Calculated properties

Crystal, Symmetry, System, Method, Remark, Result, lab value
the reaction CH3CH2I* → C2H5* + I* on Ir(111), -, -, optB88-vdW//rev-vdW-DF2, the same calculation in rev-vdW-DF2 missed its lab check; further bonds break past the saddle, "intrinsic activation energy of the surface step, from the adsorbed reactant 0.23 eV; transition-state energy relative to the gas-phase reactant -0.90 eV", -
"Cl_Si in δ-Ni2Si(100) (Ni termination, depth 3.5 Å)", -, axes b < a < c, BEEF-vdW on rescaled rev-vdW-DF2 geometries, "the same calculation in rev-vdW-DF2 missed its lab check on pure metals; the clean slab may be magnetic; metastable, as a structure with a displaced host atom lies lower", formation energy of substitutional Cl on the Si site relative to HCl(g) − 1/2 H2(g) and Si(s) 4.22 eV, -
α-Ga2O3, R-3c, "Ti dopant on a Ga site, charge +1, no free-carrier scattering, 1e20 defects/cm³, averaged over directions", PBEsol (partly with r²SCAN force constants) + T-matrix and Boltzmann transport, the same calculation in r2SCAN missed its lab check on dopants that give free carriers; the defect's scattering is probably a little low, κ_ph at 300 K for a 20 nm phonon-boundary scattering length 5.54 W/m-K; κ_ph at 300 K for a 100 nm phonon-boundary scattering length 8.51 W/m-K; κ_ph at 300 K for a 1000 nm phonon-boundary scattering length 12.5 W/m-K, -
Cu, Fm-3m, "(354) slab, unreconstructed, vicinal to (111)", LDA on rescaled PBEsol geometries, not checked against measurements, specific surface energy 2.0 J m-2, Cu (Fm-3m): mean surface energy 1.78 J/m²
the reaction Ni(Me-amd)* + O* → Ni(CH3NC(CH3)NCH2)* + OH* on Ni(111), -, "Me-amd: N,N'-dimethylacetamidinate", r²SCAN+rVV10//rev-vdW-DF2, the same calculation in rev-vdW-DF2 missed its lab check, energy barrier measured from the isolated adsorbed reactants 1.18 eV, -
reaction Mo(N(CH3)2)4* → Mo(N(CH3)2)3* + N(CH3)2* on Si-terminated tetragonal MoSi2(112) precovered with 3.6 N(CH3)2 per nm², -, 1.65 nm² cell, rev-vdW-DF2, this method missed its lab check on clean surfaces' barriers; DFT didn't follow the whole path, "intrinsic activation energy of the surface step, from the adsorbed reactant 2.16 eV; transition-state energy relative to the gas-phase reactant 1.43 eV", -
HfO4Si, I4_1/amd, "B dopant on a Si site, charge -1, D2d symmetry, local vibrational mode: the 3rd highest of 3, mostly of atoms other than the defect's B, in a phonon gap", RPBE at r²SCAN's lattice, "its lab check passed, but had no case like this", harmonic wavenumber ν̃ 746 cm⁻¹, -
clean ruthenium (0001) surface, -, "reaction Hf(NMe2)4 → C8H23HfN4* + H* (by C-H scission; Hf(NMe2)4 = tetrakis(dimethylamido)hafnium) at a full inhibitor layer of pivalic acid (bound by tBuCOOH → C5H9O2* + ½ H2; 3.8 per nm²), less one molecule per cell,, 1.57 nm² cell, gas at 10 Pa", transition-state theory on rev-vdW-DF2//r²SCAN+rVV10, "not checked against measurements; the inhibitors move aside, over an unknown barrier; with estimated vibrations", "Arrhenius activation energy referenced to the adsorbed state at 250 °C 0.61 eV; common logarithm of the forward reaction rate coefficient (per second, from the adsorbed state) at 250 °C 2.7; common logarithm of the rate coefficient for the reverse process (per second) at 250 °C 10.1; log10 of the reaction probability per surface collision at 250 °C -9.4", -
initially clean InP(110) after adsorption of 4.1 Cl atoms per nm², -, 1.47 nm² cell, r²SCAN+rVV10, "a rebuilt layer, which a real surface needn't reach", Bader charge state (average net charge) of newly added Cl attached to 2 In -0.62 e; mean Cl-In bond distance for added Cl coordinated to 2 In 2.554 Å, -
germanium dangling bond with three silicon neighbors near the interface between SiO2 and relaxed Si0.75Ge0.25(001), -, "0.5 Å into the Si0.75Ge0.25 from interface 2, total charge +1, reaction: Ge-H + H on an anion → bare Ge + H2", HSE06 + transition-state theory with a kT/h prefactor, one path at one site in one model; this method missed its lab check, "log10 k_f (k_f in s⁻¹, ZPE-corrected) at 125 °C 9.1; log10 k_f (k_f in s⁻¹, ZPE-corrected) at 400 °C 10.9; base-10 logarithm of the reverse rate constant (s⁻¹) including zero-point energy at 125 °C 10.5; base-10 logarithm of the reverse rate constant (s⁻¹) including zero-point energy at 400 °C 11.7", -
"amorphous multicomponent oxide with In, Ga and Zn cations in a mole ratio of 5:1:3", -, "O atom (bonded to 2 In and 1 Ga; 2.85 Å from the defect) at an O vacancy holding two H (charge +2; as one H on metal and a hydroxyl; the missing O was bonded to 2 In and 1 Zn; nearest metals In at 2.0 Å, In at 2.1 Å, Zn at 2.3 Å, In at 3.2 Å and Zn at 3.3 Å)", DFT (r2SCAN), "not checked against measurements; a learned potential made the glass; without the cell's charged background, about 0.2 eV higher per unit of positive charge; with the core hole its sign may differ", initial-state O 1s core-level binding energy shift relative to the O average in the defect-free film 0.37 eV; defect-induced initial-state shift in the O 1s binding energy of the same atom 0.13 eV, -
GaInO4Zn, R3m, "Nb dopant on a Ga site, with the pure elements as reservoirs", r²SCAN with HSE06 band edges, not checked against measurements, defect formation energy at mid-gap -3.26 eV; equilibrium charge state for a mid-gap Fermi level 2 e, -
Pt2Si, I4/mmm, "(101) top surface, current in that plane and perpendicular to [010], single crystal with fully diffuse surfaces", r²SCAN + a Boltzmann size-effect model, not checked against measurements; its bulk resistivity comes from a calculation that missed its lab check, "ρ(295 K) of a square wire, w = h = 5 nm 20.1 μΩ·cm; ρ(295 K) of a square wire, w = h = 10 nm 12.6 μΩ·cm; ρ(295 K) of a square wire, w = h = 20 nm 8.49 μΩ·cm", -
Al2O3/Al0.25Ga0.75N(0001) interface, -, O atom (bonded to 3 Al at 1.71 to 1.87 Å; 2.7 Å from the defect's centre; 5.2 Å into the amorphous Al2O3 from the interface at the Ga face (0001) of Al0.25Ga0.75N) at an O vacancy (charge +1; spin moment 1 μB; 3.2 Å into the amorphous Al2O3 from the interface at the N face (000-1) of Al0.25Ga0.75N) in a stack, r²SCAN ΔSCF on HSE06 geometries, atoms' shifts narrowly missed their lab check; one small model of the interface; the glass has partly ordered; the mean of any spin-split line, O 1s core-level shift relative to the same atom in the defect-free structure 0.69 eV, -
lone Re atom on a free-standing graphene membrane with a 21.8° tilt grain boundary consisting of pentagons and heptagons, -, -, RPBE on r²SCAN+rVV10 geometries, not checked against measurements; assumes that the spin changes freely, barrier to cross the sheet from its landing position 2.45 eV, -
isolated neutral Xe–Pb atom pair, -, "lowest electronic state found, relative to the separate atoms", scalar-relativistic Hartree-Fock, "not checked against measurements; lacks spin-orbit coupling, which matters here", two-body interaction energy at 1.2 Å separation 174.6 eV; two-body interaction energy at 1.3 Å separation 119.2 eV; two-body interaction energy at 1.4 Å separation 82.93 eV; two-body interaction energy at 1.5 Å separation 58.61 eV; two-body interaction energy at 1.6 Å separation 41.88 eV; two-body interaction energy at 1.8 Å separation 21.81 eV, -